| compound | space group | method | result |
|---|---|---|---|
| La₂Pt₆SiB | No. 107 | r2SCAN | worst-axis resistivity scaling figure of merit ρ_0 × λ 25.3 ×10⁻¹⁶ Ω m² |
| Cu₂NiO₄ | No. 12 | r2SCAN+U | calculated smallest valence-to-conduction band separation at the same k-point 0.71 eV |